DFT results

We ran r²SCAN on ZrNbTc (I4mm, #107) and found that its ρ(300 K) for 8 nm × 8 nm wire (r2SCAN, SOC-corrected where applicable) is 18.6 μΩ·cm, its electron transport relaxation time τtr at 300 K (Drude model, r2SCAN, incl. any SOC correction) is 13.4 fs, its electrical resistivity due to phonon scattering at 77 K in the Ziman approximation, using r2SCAN with any correction for spin-orbit interaction is 1.55 μΩ·cm, its r2SCAN plasma frequency is 5.61 eV, its r2SCAN phonon-limited temperature coefficient of resistivity α at 300 K with any correction for spin-orbit coupling is 0.370 % per K and its resistivity anisotropy ρ_max/ρ_min (r2SCAN, with any spin-orbit correction) is 2.15.

When Ti3VC4 (Cmmm, #65) is calculated with r²SCAN, the relative width of the superconducting gap distribution on the Fermi surface in r2SCAN, with any spin-orbit coupling correction is 88 %, the r2SCAN London penetration depth λL in the clean limit, including any SOC correction is 52 nm, the ξ0 (clean limit, r2SCAN + any SOC correction) is 178 nm, the λ⟨ω²⟩ (r2SCAN, with any SOC correction) is 1190 meV² and the logarithmic average phonon frequency ω_log in r2SCAN, including any spin-orbit correction is 37.2 meV.

When CaPb3Se4 (Cmmm, #65) is calculated with HSEsol, the calculated energy band gap is 0.8 eV.

When Pt5Ag7 (Pm, #6) is calculated with r2SCAN+D4, the intermediate-to-maximum principal plasma frequency ratio is 0.76 and the integrated solar absorptance A_sol of an optically flat surface is 32 %.

When Sc4CoNi2 (R-3m, #166) is calculated with revTPSS, the atomic volume is 17 Å³ per atom.

We ran r²SCAN on Mg3Os2P2 (Cmcm, #63) and found that its atomic volume is 16 Å³ per atom.

We ran HSEsol on HfSnO4 (P2/c, #13) and found that its calculated energy band gap is 5.4 eV.

When Sr2Al2O5 (Pbca, #61) is calculated with HSE06, the calculated smallest direct gap is 5.92 eV, the calculated band gap in the presence of spin-orbit coupling is 5.92 eV, the crystallographic density Dx is 4.17 g/cc and the energy relative to competing phases is 26 meV/atom.

When RbAuS3 (C2/c, #15) is calculated with AMSET without the carriers' screening of phonons (r2SCAN's bands fitted to HSE06's, with spin-orbit coupling), the POP share of the total hole scattering rate at 600 K (pure crystal) is 90 %, the best-to-worst-axis S²σ ratio at 600 K from AMSET, at the hole concentration that maximises the best-axis S²σ is 4.7, the p-type PF_max (AMSET, best axis, 600 K) is 5.5 μW/(cm K²), the σ (p = 10¹⁹ cm⁻³, 600 K, AMSET) is 1 S/cm and the AMSET-calculated mobility at 600 K for a hole concentration of 10¹⁹ cm⁻³ is 1 cm² V⁻¹ s⁻¹.

When PbTi2O6 (C2/m, #12) is calculated with HSE06, the heat of formation is -2.4 eV atom⁻¹.

We ran r2SCAN+rVV10 on an AlAsO3(010) slab (Pnma, #62) and found that its surface energy σ is 0.5 J/m2.

When V5Ge (Cmmm, #65) is calculated with r²SCAN, the crystallographic density Dx is 6.80 g/cc, the energy relative to competing phases is 49 meV/atom, the cohesive energy is 4.76 eV atom⁻¹ and the total DOS at the Fermi energy is 0.73 per eV per atom.

We ran r2SCAN+rVV10 on Ga2SiSe (I-42d) and found that its r2SCAN phonon thermal conductivity in the a direction at 300 K from Boltzmann transport theory is 13.00 W/m·K, its κL along b at 300 K (r2SCAN, phonon BTE) is 13.00 W/m·K, its c-axis κ_lat at 300 K from first-principles Boltzmann transport (r²SCAN) is 11.51 W/m·K, its Λ at κ_cum/κL = 0.5 (r2SCAN phonon BTE, 300 K) is 115.5 nm, its lattice contribution to the thermal conductivity at 300 K (directional average, single isotope per element, r2SCAN + BTE) is 12.85 W/m·K and its 4-phonon to total scattering rate ratio for heat-carrying modes (phonon BTE, r2SCAN, 300 K) is 10.4 %.

When Cu3MgFe2O8 (C2/m, #12) (temperature: 300, mass of: Cu, mass: 300.0) is calculated with Boltzmann equation in the hybrid HSE06, with Cu's mass set to 300, the average phonon linewidth-to-frequency ratio at 300 K from the HSE06 Boltzmann transport equation with the mass of one element altered is 1.06 %, the κC/(κP + κC) at T = 300 K (phonon BTE, HSE06, mass substitution on one element) is 1.44 %, the Γ_4ph/Γ_total of heat-carrying modes (300 K, BTE, HSE06, modified mass for one element) is 5.3 % and the κL-weighted median phonon MFP at 300 K (HSE06 BTE, one element's atomic mass modified) is 236.5 nm.

We ran r²SCAN on the (110) surface of Ba2In2Se5 (Pbca) and found that its surface energy σ is 0.5 J/m2.

We ran r2SCAN+DMFT at 600 K with a fixed double counting, paramagnetic on In2V2O7 (C2/m, #12) (double counting: fixed, kelvin: 600) and found that its PM-state E_gap (DMFT) is 0.0 eV.